Relaxed structures from a DFT study of Sc on Al's site in Al7BN8 (Cm)

They can include metastable forms and reference structures, such as a clean host or a free molecule. Learned potentials proposed many of the starting structures, and made any amorphous part.

A periodic cell (Al41B6N48Sc), relaxed in r2SCAN with forces of up to 0.21 eV/Å left:
96
Lattice="9.7657 0 0.0055 4.8829 -9.1373 0.0027 -0.0177 0 -10.5579" pbc="T T T"
Al 4.97 -6.084 -10.545
N 12.859 -6.096 -10.537
N 8.018 -3.019 -10.54
Al 9.891 -3.042 -10.536
Al 7.367 -4.501 -9.66
Al 2.491 -1.538 -9.652
N 5.378 -7.64 -9.633
Sc 7.455 -7.637 -9.623
N 10.301 -7.588 -9.629
Al 12.231 -7.582 -9.639
Al 2.484 -4.609 -9.644
N 10.375 -4.586 -9.629
N 5.485 -4.548 -9.639
N 5.503 -1.564 -9.627
Al 7.375 -1.552 -9.638
N 10.375 -1.493 -9.635
Al 4.953 -4.588 -7.859
Al 9.834 -4.561 -7.855
Al 4.953 -1.522 -7.856
Al 9.846 -1.531 -7.852
Al 4.921 -7.607 -7.842
Al 9.859 -7.636 -7.805
N 12.77 -7.495 -7.788
N 3.036 -4.704 -7.802
N 7.917 -4.462 -7.807
N 7.927 -1.654 -7.799
N 3.04 -1.41 -7.802
N 7.967 -7.768 -7.606
N 5.704 -9.133 -7.001
N 5.538 -6.098 -6.99
N 10.588 -6.085 -7.002
B 12.212 -6.094 -6.986
Al 2.498 -3.054 -6.987
N 5.707 -3.054 -7.018
B 7.335 -3.05 -6.996
N 10.423 -3.049 -6.995
N 5.552 -0.025 -6.978
Al 7.385 -0.017 -6.972
B 7.347 -9.129 -6.937
Al 7.38 -6.09 -6.934
N 12.747 -6.099 -5.395
N 7.863 -3.047 -5.411
N 2.978 -0.027 -5.354
Al 4.879 -6.097 -5.272
N 3.138 -3.058 -5.266
Al 5.012 -3.049 -5.262
Al 9.762 -3.05 -5.28
Al 4.878 -0.013 -5.265
N 8.024 -0.003 -5.25
N 8.019 -6.082 -5.22
Al 9.893 -6.091 -5.245
Al 0.133 -0.003 -5.249
Al 12.263 -7.652 -4.365
N 5.501 -7.59 -4.352
Al 7.382 -7.586 -4.352
N 10.381 -7.644 -4.358
N 5.492 -4.594 -4.361
Al 7.371 -4.586 -4.37
Al 2.499 -4.544 -4.374
N 10.387 -4.542 -4.36
Al 2.488 -1.582 -4.367
N 10.374 -1.557 -4.353
N 5.505 -1.509 -4.356
Al 7.383 -1.494 -4.368
Al 4.963 -7.621 -2.576
Al 9.837 -7.606 -2.581
N 7.924 -4.661 -2.553
Al 4.957 -4.552 -2.583
Al 9.84 -4.572 -2.589
Al 4.955 -1.541 -2.584
Al 9.841 -1.515 -2.576
N 12.81 -7.742 -2.521
N 7.924 -7.492 -2.516
N 3.044 -4.449 -2.531
N 3.038 -1.682 -2.543
N 7.928 -1.393 -2.525
N 5.719 -0.001 -1.756
N 5.705 -6.079 -1.739
N 10.436 -6.089 -1.738
Al 12.272 -6.093 -1.714
B 7.351 -6.042 -1.735
B 2.462 -3.061 -1.729
N 5.549 -3.044 -1.714
Al 7.39 -3.033 -1.706
N 10.595 -3.048 -1.735
N 0.664 -0.002 -1.718
Al 2.506 -0.031 -1.739
B 7.341 -0.003 -1.733
N 7.908 -5.956 -0.224
N 12.725 -9.136 -0.119
N 2.99 -3.079 -0.126
N 3.203 -0.142 -0.059
Al 9.789 -6.056 -0.026
Al 4.887 -3.049 0
Al 5.056 -0.034 0.001
Al 9.744 -0.007 -0.002

A periodic cell (Al41B6N48Sc, charge +2), relaxed in r2SCAN with forces of up to 0.42 eV/Å left:
96
Lattice="9.7657 0 0.0055 4.8829 -9.1373 0.0027 -0.0177 0 -10.5579" pbc="T T T"
N 8.011 -3.119 -10.535
Al 9.891 -3.095 -10.535
Al 9.824 -6.152 -10.417
N 10.557 -7.661 -9.677
Al 12.405 -7.627 -9.688
N 8.076 -6.253 -9.668
Al 2.504 -1.627 -9.741
Al 7.349 -1.588 -9.659
N 10.397 -1.512 -9.658
N 5.226 -7.694 -9.624
Al 2.512 -4.645 -9.646
N 5.523 -4.571 -9.648
N 10.415 -4.592 -9.592
N 5.471 -1.591 -9.633
Al 7.381 -4.506 -9.485
Sc 7.218 -8.084 -9.236
N 8.371 -6.775 -8.246
Al 10.093 -7.458 -7.923
Al 4.967 -4.539 -7.869
Al 4.955 -1.463 -7.861
Al 9.798 -1.549 -7.897
Al 4.843 -7.551 -7.815
N 12.758 -7.453 -7.752
N 3.081 -4.677 -7.809
Al 9.814 -4.54 -7.834
N 7.902 -1.551 -7.815
N 2.992 -1.352 -7.791
N 7.897 -4.192 -7.702
Al 12.22 -9.099 -6.974
N 10.362 -9.049 -7.02
N 5.576 -6.076 -7.016
N 10.687 -5.988 -6.956
Al 7.401 -5.836 -6.998
Al 2.484 -3.103 -6.98
N 5.677 -2.983 -7.009
N 10.422 -3.01 -6.988
B 7.329 -2.944 -6.975
N 0.867 -0.005 -7.036
B 12.247 -6.037 -6.944
B 2.302 -0.425 -6.771
N 12.769 -6.079 -5.376
N 7.849 -2.989 -5.377
N 2.943 -0.071 -5.438
Al 9.755 -9.129 -5.294
N 12.865 -9.126 -5.254
Al 4.883 -6.074 -5.287
N 8.011 -6.088 -5.3
Al 9.894 -6.077 -5.262
N 3.113 -3.058 -5.263
Al 4.989 -3.029 -5.263
Al 9.744 -3.034 -5.273
Al 0.073 -0.004 -5.242
Al 7.343 -7.602 -4.476
N 5.482 -7.593 -4.389
N 10.342 -7.63 -4.36
Al 12.235 -7.631 -4.367
N 5.497 -4.581 -4.374
Al 7.369 -4.561 -4.428
Al 2.47 -4.548 -4.371
N 5.464 -1.48 -4.369
N 10.367 -1.539 -4.361
N 10.35 -4.538 -4.341
Al 2.468 -1.616 -4.324
Al 7.345 -1.476 -4.35
Al 4.909 -7.669 -2.613
Al 9.827 -7.609 -2.576
N 7.873 -7.471 -2.6
N 7.877 -4.777 -2.565
Al 9.825 -4.613 -2.565
Al 4.913 -4.548 -2.608
Al 4.936 -1.548 -2.587
Al 9.821 -1.542 -2.584
N 12.774 -7.752 -2.532
N 3.005 -4.468 -2.538
N 3.022 -1.681 -2.531
N 7.906 -1.441 -2.527
B 7.199 -6.125 -2.231
N 5.745 -6.118 -1.808
N 5.693 -0.019 -1.773
Al 12.223 -6.113 -1.695
B 2.446 -3.097 -1.737
N 5.533 -3.068 -1.733
Al 7.363 -3.087 -1.7
N 10.571 -3.073 -1.738
N 0.65 -0.015 -1.744
Al 2.485 -0.021 -1.727
B 7.317 -0.047 -1.736
N 10.353 -6.111 -1.648
N 3.003 -3.129 -0.155
N 7.85 -0.087 -0.18
N 3.215 -0.141 -0.056
Al 9.707 -0.07 -0.053
Al 5.046 -6.107 0.002
N 12.943 -6.091 -0.018
Al 4.898 -3.085 -0.014
Al 5.085 -0.026 0.002

A periodic cell (Al41B6N48Sc, charge +4), relaxed in r2SCAN with forces of up to 0.48 eV/Å left:
96
Lattice="9.7657 0 0.0055 4.8829 -9.1373 0.0027 -0.0177 0 -10.5579" pbc="T T T"
Al 4.85 -3.042 -10.551
N 12.814 -6.071 -10.54
Al 4.861 -6.02 -10.515
N 8.004 -3.097 -10.521
Al 9.886 -3.058 -10.522
Al 5.045 -0.039 -10.546
Al 10.061 -6.135 -10.434
N 10.538 -7.688 -9.66
N 5.365 -7.627 -9.686
Al 12.375 -7.643 -9.65
Al 2.493 -4.57 -9.61
N 5.495 -4.557 -9.621
N 10.383 -4.563 -9.568
N 5.466 -1.574 -9.613
Al 7.352 -1.555 -9.639
Al 2.464 -1.474 -9.631
N 10.358 -1.507 -9.617
N 8.268 -6.128 -9.478
Al 7.327 -4.362 -9.41
N 8.312 -6.761 -8.358
Al 4.986 -7.619 -7.855
Al 10.067 -7.573 -7.921
Al 9.789 -1.551 -7.854
N 12.824 -7.489 -7.777
N 3.044 -4.713 -7.793
Al 4.928 -4.564 -7.829
Al 9.836 -4.494 -7.79
N 7.89 -1.591 -7.789
Al 4.945 -1.502 -7.835
N 7.912 -4.221 -7.658
N 2.997 -1.401 -7.748
N 10.375 -9.095 -6.999
Al 12.246 -9.118 -6.958
N 5.562 -6.099 -7.007
B 12.26 -6.09 -6.99
N 10.607 -6.05 -7.002
Al 7.349 -5.841 -6.953
Al 2.488 -3.113 -6.96
N 5.677 -3.023 -6.992
N 0.856 -0.041 -6.989
B 7.33 -2.952 -6.938
N 10.428 -3.006 -6.947
B 2.297 -0.442 -6.779
N 12.729 -6.112 -5.4
N 7.852 -3.002 -5.358
N 2.949 -0.092 -5.426
Al 4.857 -6.112 -5.284
N 8.008 -6.116 -5.289
Al 9.892 -6.105 -5.256
N 3.125 -3.097 -5.253
Al 4.875 -0.026 -5.28
Al 4.992 -3.055 -5.245
Al 9.748 -3.04 -5.24
Al 0.074 -0.02 -5.227
N 7.987 -0.005 -5.237
Al 7.335 -7.631 -4.479
Al 12.224 -7.658 -4.366
N 5.483 -7.606 -4.357
Al 2.468 -4.573 -4.37
N 5.492 -4.622 -4.36
Al 7.364 -4.569 -4.436
N 5.476 -1.509 -4.356
N 10.329 -7.654 -4.348
N 10.351 -4.563 -4.342
Al 2.469 -1.656 -4.349
Al 7.35 -1.485 -4.339
N 10.37 -1.548 -4.322
Al 4.908 -7.692 -2.602
Al 9.848 -7.632 -2.57
N 7.883 -4.763 -2.572
Al 9.838 -4.609 -2.572
Al 4.91 -4.542 -2.603
N 3.061 -1.773 -2.561
Al 4.977 -1.578 -2.586
Al 9.814 -1.547 -2.559
N 12.781 -7.763 -2.514
N 7.871 -7.47 -2.518
N 3.011 -4.494 -2.514
N 7.908 -1.429 -2.5
B 7.209 -6.072 -2.285
Al 2.515 -0.219 -1.811
N 5.692 -0.032 -1.751
N 5.78 -6.132 -1.732
N 10.361 -6.118 -1.666
Al 12.229 -6.125 -1.718
B 2.443 -3.115 -1.714
N 5.535 -3.088 -1.703
Al 7.36 -3.075 -1.683
N 10.57 -3.078 -1.722
N 0.698 -0.01 -1.697
B 7.329 -0.047 -1.72
N 7.87 -0.057 -0.154
Sc 7.131 -7.446 -0.144
N 2.97 -3.053 -0.111
N 3.179 -0.06 -0.075
Al 9.722 -0.07 0.001

A periodic cell (Al41B6N48Sc, charge -2), relaxed in r2SCAN with forces of up to 0.34 eV/Å left:
96
Lattice="9.7657 0 0.0055 4.8829 -9.1373 0.0027 -0.0177 0 -10.5579" pbc="T T T"
Al -0.016 0 -10.555
Al 5.01 -6.084 -10.546
Al 9.716 -6.058 -10.512
N 12.887 -6.094 -10.529
Al 4.902 -3.063 -10.54
N 8.023 -3.06 -10.513
Al 9.893 -3.043 -10.524
Al 5.04 -0.029 -10.545
N 5.403 -7.64 -9.634
N 10.356 -7.612 -9.637
Al 12.258 -7.586 -9.625
Sc 7.507 -7.531 -9.56
Al 2.505 -4.606 -9.628
N 5.521 -4.556 -9.633
Al 7.454 -4.632 -9.57
N 10.41 -4.563 -9.635
N 5.51 -1.563 -9.621
Al 7.384 -1.571 -9.622
Al 2.506 -1.523 -9.647
N 10.384 -1.493 -9.63
Al 5.001 -4.566 -7.851
Al 9.736 -4.626 -7.884
Al 4.965 -7.61 -7.838
Al 9.766 -7.558 -7.837
N 12.807 -7.474 -7.773
N 3.069 -4.711 -7.79
N 7.922 -1.569 -7.791
Al 9.833 -1.552 -7.843
N 3.031 -1.468 -7.798
Al 4.937 -1.489 -7.848
N 7.859 -4.215 -7.692
N 7.911 -7.936 -7.537
Al 7.479 -6.073 -7.132
N 10.417 -9.109 -6.985
Al 12.253 -9.1 -6.967
N 5.586 -6.09 -7.009
N 10.637 -6.081 -6.983
B 12.238 -6.089 -6.99
Al 2.487 -3.09 -6.987
N 10.41 -3.087 -7.003
N 5.679 -2.995 -6.992
B 7.331 -2.964 -6.968
N 0.799 -0.038 -6.985
B 2.452 -0.058 -6.92
N 12.783 -6.094 -5.379
N 7.864 -2.986 -5.364
Al 9.757 -9.135 -5.268
Al 4.918 -6.09 -5.3
N 8.031 -6.073 -5.305
Al 9.899 -6.085 -5.258
N 3.124 -3.063 -5.251
Al 9.759 -3.051 -5.284
Al 4.998 -3.028 -5.257
N 2.979 -0.069 -5.317
N 12.893 -9.126 -5.231
Al 0.119 -0.013 -5.247
N 5.508 -7.593 -4.371
Al 7.394 -7.583 -4.419
Al 12.268 -7.634 -4.356
Al 2.507 -4.553 -4.367
N 5.5 -4.581 -4.377
Al 7.383 -4.576 -4.433
N 10.397 -4.543 -4.352
N 10.389 -7.631 -4.349
Al 2.484 -1.593 -4.34
N 10.371 -1.561 -4.337
N 5.497 -1.493 -4.339
Al 7.377 -1.475 -4.337
Al 4.971 -7.62 -2.592
Al 9.836 -7.596 -2.572
N 7.927 -7.507 -2.585
Al 4.965 -4.551 -2.597
N 7.928 -4.645 -2.619
Al 9.839 -4.582 -2.58
Al 4.957 -1.537 -2.567
Al 9.844 -1.516 -2.562
N 12.818 -7.738 -2.516
N 3.051 -4.453 -2.525
N 3.04 -1.687 -2.52
N 7.931 -1.392 -2.497
N 5.691 -6.08 -1.776
B 7.356 -6.04 -1.803
N 5.557 -9.133 -1.717
N 10.434 -6.089 -1.702
Al 12.27 -6.094 -1.691
B 2.475 -3.058 -1.712
Al 7.401 -3.064 -1.685
N 5.557 -3.048 -1.712
N 10.599 -3.049 -1.727
Al 2.522 -0.007 -1.729
N 5.726 0 -1.747
B 7.353 -0.01 -1.714
N 7.889 -5.958 -0.383
N 3.015 -3.078 -0.126
N 7.865 -0.01 -0.121
N 3.213 -0.115 -0.048

A periodic cell (Al41B6N48Sc, charge -1, atomic moments summing to 0.5 μB), relaxed in r2SCAN with forces of up to 0.32 eV/Å left:
96
Lattice="9.7657 0 0.0055 4.8829 -9.1373 0.0027 -0.0177 0 -10.5579" pbc="T T T"
Al 4.988 -6.085 -10.55
Al 4.881 -3.059 -10.551
Al 5.033 -0.034 -10.552
N 12.87 -6.096 -10.536
N 8.014 -3.041 -10.528
Al 9.886 -3.043 -10.532
Al 2.495 -1.522 -9.651
N 5.388 -7.637 -9.631
Sc 7.486 -7.558 -9.578
N 10.325 -7.602 -9.634
Al 12.239 -7.586 -9.637
Al 2.488 -4.61 -9.641
N 5.502 -4.555 -9.637
Al 7.408 -4.571 -9.625
N 10.382 -4.578 -9.632
N 5.502 -1.566 -9.626
Al 7.375 -1.563 -9.632
N 10.375 -1.494 -9.633
Al 4.972 -4.581 -7.857
Al 9.794 -4.583 -7.866
Al 4.946 -1.511 -7.852
Al 4.938 -7.612 -7.839
Al 9.812 -7.613 -7.82
N 12.782 -7.488 -7.784
N 3.046 -4.712 -7.801
N 7.923 -1.615 -7.797
Al 9.839 -1.542 -7.847
N 3.036 -1.447 -7.8
N 7.892 -4.335 -7.745
N 7.941 -7.872 -7.55
Al 12.26 -9.132 -6.966
N 5.558 -6.097 -7.002
Al 7.423 -6.093 -7.035
N 10.599 -6.087 -6.998
B 12.22 -6.096 -6.992
Al 2.493 -3.075 -6.986
N 10.418 -3.066 -6.996
N 5.694 -3.032 -7.007
B 7.336 -3.016 -6.987
N 0.808 -0.02 -6.993
N 5.544 -0.006 -6.982
B 2.46 -0.031 -6.92
N 12.758 -6.1 -5.393
N 7.86 -3.019 -5.392
Al 4.893 -6.096 -5.288
N 8.017 -6.08 -5.268
Al 9.888 -6.091 -5.253
N 3.129 -3.063 -5.258
Al 9.757 -3.052 -5.281
Al 5.003 -3.042 -5.26
N 2.974 -0.056 -5.329
Al 4.872 -0.01 -5.267
N 12.898 -9.136 -5.238
Al 0.123 -0.01 -5.248
N 5.501 -7.593 -4.364
Al 7.384 -7.587 -4.387
N 10.382 -7.64 -4.358
Al 12.262 -7.645 -4.361
Al 2.499 -4.551 -4.373
N 5.491 -4.591 -4.371
Al 7.372 -4.583 -4.406
N 10.389 -4.546 -4.359
Al 7.377 -1.488 -4.354
Al 2.482 -1.592 -4.349
N 10.368 -1.562 -4.345
N 5.498 -1.504 -4.348
Al 4.965 -7.622 -2.587
Al 9.836 -7.601 -2.58
N 7.925 -7.503 -2.556
Al 4.956 -4.553 -2.592
N 7.921 -4.648 -2.595
Al 9.835 -4.577 -2.588
Al 4.953 -1.542 -2.575
Al 9.839 -1.516 -2.569
N 12.812 -7.743 -2.52
N 3.042 -4.451 -2.529
N 3.037 -1.683 -2.529
N 7.926 -1.392 -2.512
N 5.695 -6.08 -1.763
B 7.351 -6.037 -1.782
N 5.718 -0.002 -1.752
N 5.547 -9.136 -1.716
N 10.433 -6.089 -1.724
Al 12.269 -6.095 -1.705
B 2.465 -3.058 -1.72
N 5.549 -3.049 -1.714
Al 7.392 -3.048 -1.698
N 10.594 -3.05 -1.731
Al 2.51 -0.016 -1.728
B 7.342 -0.007 -1.724
N 7.896 -5.949 -0.33
N 2.996 -3.077 -0.123
N 7.853 -0.007 -0.121
Al 9.757 -6.06 0.002
N 3.204 -0.116 -0.048
Al 9.757 -0.001 0.004

A periodic cell (Al41B6N48Sc, charge +1, atomic moments summing to 0.6 μB), relaxed in r2SCAN with forces of up to 0.42 eV/Å left:
96
Lattice="9.7657 0 0.0055 4.8829 -9.1373 0.0027 -0.0177 0 -10.5579" pbc="T T T"
Al 5.049 -0.03 -10.552
Al 5.054 -6.126 -10.543
N 8.009 -3.113 -10.542
Al 9.89 -3.099 -10.529
Al 9.813 -6.153 -10.428
N 10.556 -7.664 -9.687
Al 12.404 -7.63 -9.689
N 8.062 -6.229 -9.732
Al 2.498 -1.629 -9.724
Al 7.354 -1.583 -9.662
N 5.266 -7.698 -9.604
Al 2.516 -4.648 -9.639
N 5.514 -4.569 -9.649
N 10.417 -4.602 -9.595
N 5.48 -1.592 -9.641
N 10.384 -1.527 -9.65
Al 7.372 -4.499 -9.496
Sc 7.271 -8.117 -9.071
N 8.433 -6.656 -8.305
Al 10.096 -7.457 -7.928
Al 4.964 -4.546 -7.867
Al 9.793 -1.555 -7.876
Al 4.928 -1.47 -7.872
Al 4.836 -7.581 -7.807
N 12.75 -7.46 -7.756
N 3.078 -4.693 -7.797
Al 9.791 -4.573 -7.839
N 7.886 -1.559 -7.816
N 2.991 -1.414 -7.825
N 7.875 -4.181 -7.707
N 10.355 -9.055 -7.026
Al 12.216 -9.105 -6.973
N 5.578 -6.089 -7.022
Al 7.403 -5.841 -7.01
Al 2.474 -3.087 -6.99
N 5.665 -2.983 -7.01
N 10.405 -3.039 -6.991
B 7.316 -2.936 -6.985
N 0.788 -0.022 -7.027
N 10.692 -6 -6.946
B 12.25 -6.038 -6.946
B 2.353 -0.251 -6.876
N 12.776 -6.083 -5.371
N 7.846 -2.989 -5.374
N 2.945 -0.068 -5.411
Al 9.735 -9.127 -5.296
Al 4.889 -6.085 -5.289
N 8.014 -6.089 -5.307
Al 9.897 -6.081 -5.259
N 3.106 -3.057 -5.262
Al 4.978 -3.026 -5.267
Al 9.745 -3.035 -5.276
Al 0.073 -0.018 -5.258
N 12.855 -9.129 -5.248
Al 7.348 -7.616 -4.484
N 5.482 -7.601 -4.387
N 10.349 -7.631 -4.358
Al 12.238 -7.634 -4.366
N 5.497 -4.583 -4.379
Al 7.369 -4.563 -4.436
Al 2.473 -4.546 -4.374
N 5.462 -1.481 -4.368
N 10.36 -1.545 -4.353
N 10.352 -4.541 -4.34
Al 2.466 -1.595 -4.342
Al 7.341 -1.477 -4.349
Al 4.914 -7.672 -2.611
Al 9.831 -7.609 -2.578
N 7.878 -7.467 -2.597
N 7.88 -4.775 -2.568
Al 4.915 -4.552 -2.61
Al 9.831 -4.613 -2.567
Al 4.93 -1.548 -2.588
Al 9.825 -1.541 -2.578
N 12.777 -7.753 -2.528
N 3.009 -4.469 -2.539
N 3.017 -1.68 -2.526
N 7.907 -1.438 -2.526
B 7.205 -6.126 -2.229
N 5.75 -6.117 -1.809
N 5.691 -0.019 -1.768
N 10.364 -6.111 -1.655
Al 12.233 -6.112 -1.691
B 2.449 -3.089 -1.733
N 5.532 -3.07 -1.736
Al 7.363 -3.083 -1.704
N 10.569 -3.075 -1.734
N 0.652 -0.015 -1.736
Al 2.487 -0.013 -1.702
B 7.322 -0.046 -1.728
N 3.001 -3.129 -0.157
N 7.867 -0.081 -0.179
N 12.957 -6.095 -0.014
Al 4.894 -3.083 -0.014
N 3.202 -0.132 -0.028
Al 9.734 -0.062 -0.03

A periodic cell (Al41B6N48Sc, charge +3, atomic moments summing to 0.7 μB), relaxed in r2SCAN with forces of up to 0.52 eV/Å left:
96
Lattice="9.7657 0 0.0055 4.8829 -9.1373 0.0027 -0.0177 0 -10.5579" pbc="T T T"
Al 9.88 -6.159 -10.454
N 8.01 -3.107 -10.539
Al 9.889 -3.087 -10.548
Al 2.509 -1.67 -9.771
N 10.538 -7.67 -9.683
Al 12.378 -7.637 -9.701
Al 2.517 -4.656 -9.655
Al 7.346 -1.573 -9.669
N 10.409 -1.505 -9.655
N 5.317 -7.692 -9.609
N 8.16 -6.198 -9.579
N 5.524 -4.582 -9.647
N 10.408 -4.592 -9.606
N 5.461 -1.594 -9.639
Al 7.361 -4.454 -9.47
Sc 7.167 -8.329 -9.028
N 8.324 -6.761 -8.318
Al 10.114 -7.48 -7.929
Al 4.953 -4.537 -7.87
Al 4.96 -1.472 -7.862
Al 9.791 -1.543 -7.899
Al 4.82 -7.53 -7.818
N 12.739 -7.455 -7.775
N 3.064 -4.679 -7.814
Al 9.83 -4.501 -7.837
N 7.897 -1.553 -7.821
N 2.99 -1.332 -7.792
N 7.91 -4.192 -7.699
N 5.763 -9.131 -7.038
N 10.354 -9.055 -7.022
Al 12.218 -9.104 -6.977
N 5.562 -6.071 -7.016
N 10.646 -5.987 -6.98
B 12.232 -6.031 -6.958
Al 7.374 -5.811 -6.981
Al 2.484 -3.1 -6.973
N 5.675 -2.989 -7.012
N 10.426 -2.99 -6.986
B 7.334 -2.942 -6.968
B 2.299 -0.446 -6.728
N 12.753 -6.079 -5.399
N 7.849 -2.987 -5.38
N 2.942 -0.075 -5.422
Al 9.755 -9.133 -5.288
N 12.865 -9.126 -5.264
Al 4.874 -6.072 -5.284
N 8.006 -6.093 -5.307
Al 9.887 -6.075 -5.265
N 3.114 -3.052 -5.261
Al 4.991 -3.028 -5.261
Al 9.744 -3.026 -5.27
Al 4.953 -9.136 -5.233
Al 7.339 -7.6 -4.465
N 5.479 -7.588 -4.391
N 10.34 -7.628 -4.371
Al 12.23 -7.632 -4.376
N 5.497 -4.582 -4.38
Al 7.369 -4.561 -4.426
Al 2.468 -4.548 -4.379
N 10.349 -4.536 -4.353
N 5.466 -1.481 -4.369
Al 7.345 -1.473 -4.351
N 10.369 -1.534 -4.36
Al 2.469 -1.62 -4.304
Al 4.908 -7.666 -2.616
Al 9.833 -7.611 -2.588
N 7.88 -7.466 -2.592
N 7.884 -4.774 -2.565
Al 9.831 -4.609 -2.576
Al 4.917 -4.547 -2.615
Al 4.941 -1.548 -2.587
Al 9.82 -1.534 -2.584
N 12.772 -7.755 -2.54
N 3.008 -4.468 -2.548
N 3.025 -1.675 -2.51
N 7.905 -1.431 -2.528
B 7.204 -6.12 -2.231
N 5.75 -6.115 -1.808
N 5.687 -0.016 -1.769
N 10.369 -6.11 -1.669
Al 12.24 -6.114 -1.71
B 2.447 -3.099 -1.75
N 5.537 -3.07 -1.738
Al 7.365 -3.081 -1.709
N 10.573 -3.07 -1.744
N 0.65 -0.008 -1.746
Al 2.48 -0.004 -1.713
B 7.321 -0.042 -1.744
N 3.013 -3.152 -0.168
N 7.864 -0.075 -0.176
Al 9.723 -0.056 -0.056
Al 5.06 -6.12 -0.005
N 12.953 -6.111 -0.018
Al 4.907 -3.094 -0.024
N 3.183 -0.113 -0.013
Al 5.065 -0.033 -0.002

A periodic cell (Al41B6N48Sc, charge -4), relaxed in r2SCAN with forces of up to 0.34 eV/Å left:
96
Lattice="9.7657 0 0.0055 4.8829 -9.1373 0.0027 -0.0177 0 -10.5579" pbc="T T T"
Al 14.611 -9.127 -10.548
Al 4.884 -3.062 -10.541
N 7.991 -3.068 -10.49
Al 9.86 -3.025 -10.518
Al 5.004 -0.035 -10.536
N 10.336 -7.606 -9.65
Al 12.246 -7.581 -9.692
Al 2.493 -4.597 -9.694
N 5.387 -7.628 -9.632
Sc 7.482 -7.498 -9.554
N 5.515 -4.557 -9.629
Al 7.45 -4.649 -9.553
N 10.392 -4.553 -9.646
N 5.484 -1.564 -9.598
Al 7.361 -1.581 -9.587
Al 2.484 -1.498 -9.612
N 10.361 -1.48 -9.61
N 12.786 -7.486 -7.852
N 3.054 -4.682 -7.87
Al 4.982 -4.568 -7.85
Al 9.729 -4.611 -7.89
Al 4.941 -7.595 -7.836
Al 9.758 -7.562 -7.844
N 7.905 -1.56 -7.755
N 3.015 -1.459 -7.761
Al 4.923 -1.486 -7.824
Al 9.817 -1.54 -7.824
N 7.856 -4.202 -7.676
N 7.906 -7.932 -7.537
Al 7.458 -6.064 -7.122
B 12.234 -6.083 -7.07
N 10.412 -9.102 -6.98
N 5.566 -6.084 -6.987
N 10.599 -6.074 -7.028
Al 2.484 -3.114 -6.963
N 10.404 -3.079 -6.998
N 5.666 -2.992 -6.98
N 0.786 -0.027 -6.978
Al 12.251 -9.062 -6.941
B 7.333 -2.951 -6.943
B 2.458 -0.059 -6.906
N 12.747 -6.086 -5.613
N 7.869 -2.967 -5.354
Al 9.771 -9.119 -5.25
Al 4.849 -6.084 -5.251
N 8.037 -6.067 -5.305
Al 9.921 -6.079 -5.265
Al 9.773 -3.054 -5.265
N 2.984 -0.073 -5.313
N 12.881 -9.068 -5.197
N 3.112 -3.106 -5.218
Al 4.981 -3.029 -5.24
Al 0.103 0 -5.235
N 5.522 -7.601 -4.372
Al 7.396 -7.577 -4.408
N 10.405 -7.619 -4.352
N 5.514 -4.563 -4.378
Al 7.384 -4.569 -4.421
N 10.413 -4.544 -4.353
Al 12.334 -7.47 -4.262
Al 2.571 -4.7 -4.276
Al 2.481 -1.607 -4.324
N 10.363 -1.551 -4.33
N 5.489 -1.489 -4.329
Al 7.373 -1.444 -4.317
Al 4.867 -7.558 -2.611
Al 9.871 -7.599 -2.574
N 7.946 -7.488 -2.577
N 7.943 -4.655 -2.613
Al 4.865 -4.607 -2.614
Al 9.869 -4.566 -2.58
Al 4.931 -1.553 -2.554
Al 9.817 -1.491 -2.551
N 3.022 -1.602 -2.506
N 7.912 -1.461 -2.481
N 12.756 -7.957 -2.399
N 2.99 -4.224 -2.412
Al 12.342 -6.087 -1.901
N 5.723 -6.079 -1.756
B 7.374 -6.041 -1.804
N 5.528 -9.093 -1.719
Al 7.377 -9.093 -1.721
N 10.465 -6.082 -1.724
N 5.531 -3.081 -1.715
Al 7.377 -3.104 -1.681
B 2.463 -2.975 -1.678
N 10.56 -2.998 -1.702
B 7.337 -0.075 -1.679
N 5.684 -0.04 -1.72
N 7.914 -5.953 -0.382
N 12.893 -6.086 -0.057
N 2.998 -3.016 -0.076
N 7.846 -0.058 -0.073
Al 5.007 -6.076 -0.004
Al 9.761 -6.051 0.004
N 3.176 -0.089 -0.024
